Calculated properties

## α-cristobalite SiO2(101) with 4.9 single silanols per nm², band of the O-H stretch of weakly hydrogen-bonded OH bonded to Si (4 modes per cell) at the reacting site before the step O-MoOCl3* + H → O-MoOCl2* + HCl (earlier: MoOCl4 binds at O-H and loses Cl as HCl), 1.6 nm² cell
DFT (PBEsol) results
remark: such values missed their lab check in r2SCAN+rVV10
intensity-weighted average harmonic wavenumber: 3584 cm⁻¹